Mg at the Σ13 (510)[001] symmetric tilt grain boundary in fcc Al, substituting for Al 2.5 Å from the boundary plane, one solute atom per 1.22 nm² by DFT-r2SCAN (remark: this method missed its lab check) → segregation energy ΔE_seg from a bulk Al substitutional site (negative if bound) -0.08 eV